First-principles data

We ran r2SCAN meta-GGA on CuRuZrSc in F-43m, cubic and found that its λep is 0.345 and its electron MFP at 300 K is 6.253 nm.
We ran r2SCAN meta-GGA on Rh3Zn in Pm-3m and found that its λep is 0.672 and its electron MFP at 300 K is 3.988 nm.
We ran r2SCAN meta-GGA on AlCuPdIr in F-43m, cubic and found that its λep is 0.134 and its electron MFP at 300 K is 24.69 nm.
We ran r2SCAN meta-GGA on Al3Cu2Ti in Pm, monoclinic and found that its λep is 0.285 and its electron MFP at 300 K is 10.91 nm.
When VNbN2 in Imm2, orthorhombic (ε_[001] = +1.2%, uniaxial) is calculated with DFT (PBEsol) (remark: doubtful), the λep is 0.093 and the electron MFP at 300 K is 19.25 nm.
When Ba2TiNbO6 in Fm-3m (at 2 GPa) is calculated with r2SCAN meta-GGA, the λep is 0.192 and the electron MFP at 300 K is 12.38 nm.
When Cu4RhCa in F-43m, cubic is calculated with r2SCAN meta-GGA, the λep is 0.227 and the electron MFP at 300 K is 7.593 nm.
When alpha-Mg (ε_[11-20] = -3.6%, uniaxial) is calculated with r2SCAN meta-GGA, the λep is 0.223 and the electron MFP at 300 K is 27.50 nm. Experimentally, unstrained Mg (P63/mmc) has an electron–phonon coupling constant of 0.28 (point-contact (transport-like) lambda, free-electron model, point-contact spectroscopy).
We ran r2SCAN meta-GGA on HfTa2AsP2 in Amm2, orthorhombic and found that its λep is 0.451 and its electron MFP at 300 K is 3.599 nm.
When Co2MoB4 in Immm, orthorhombic is calculated with r2SCAN meta-GGA, the λep is 0.181 and the electron MFP at 300 K is 14.65 nm.
We ran r2SCAN meta-GGA on NiAsS in Pmn21, orthorhombic and found that its λep is 0.366 and its electron MFP at 300 K is 5.905 nm.
We ran DFT (PBEsol) on L12 Pt3Hf in Pm-3m, cubic and found that its λep is 0.031 and its electron MFP at 300 K is 124.9 nm.